Simulation summary

Crystal; Symmetry; System; Method; Average volume per atom [Å3/atom]
tetragonal tantalum phosphide (TaP); #109; -; DFT (LDA); 15.1
orthorhombic ZrCo2Si2; #69; -; DFT (r2SCAN); 13.3
TaW2Mo; Immm; at 16 GPa; DFT (r2SCAN); 15.4
tetragonal RhLaP; #109; -; DFT (r2SCAN); 20.6
hexagonal NiHfGe; #186; -; MS-B86bl; 15.3
trigonal Zn2LaBaSi2; #164; +2% isotropic strain within the (0001) plane; hybrid DFT (HSE06); 25.5
rhombohedral Al4CuRu; #166; -; DFT (r2SCAN); 16.3
monoclinic In2Al2PAs3; #12; -; CHGNet 0.3.0 (machine-learned potential); 21.8
tetragonal Ga2ZnRh3; #123; -; DFT (PBEsol); 13.3
rhombohedral Al6GaP4As3; #160; +1% isotropic strain within the (11-20) plane; DFT (PBEsol); 21.7
tetragonal Bi2Ca2Sr3O2; #115; -; mBEEF; 27.6
Sc3Pb; Pm-3m; -; revTPSS; 23.1